{"formula": "clean a-InGaZnO₄ slab", "case": "surface Zn atom (bonded to 3 O, and to O of the adsorbate; 1.7 Å below the adsorbate-free surface's top heavy atom) beside intact adsorbed RuO4, at a coverage of 0.86/nm²", "xc": "PBEsol ΔSCF on r2SCAN+rVV10 geometries", "remark": "its lab check passed, but had no case like this; one small patch, and a learned potential made the glass; its calibration, in a metal, may not carry over", "Zn 2p3/2 BE (vs. E_vac of the adsorbate-free surface, one-point calibration to experiment) [eV]": 1027.56}
{"formula": "hydroxylated wurtzite ZnO(0001), with 5.6 bridging OH per nm²", "case": "surface Zn atom (bonded to 3 O, and to N of the adsorbate; 1.6 Å below the adsorbate-free surface's top heavy atom) beside intact adsorbed aniline, coverage 0.92 per nm²", "xc": "r2SCAN ΔSCF on r2SCAN+rVV10 geometries", "remark": "the slab has an unscreened polarization field; the slab's own field lowers the top's lines by roughly 0.2 eV against the substrate's; its calibration, in a metal, may not carry over; a bond of the surface opens", "Zn 2p3/2 BE (vs. E_vac of the adsorbate-free surface, one-point calibration to experiment) [eV]": 1024.26}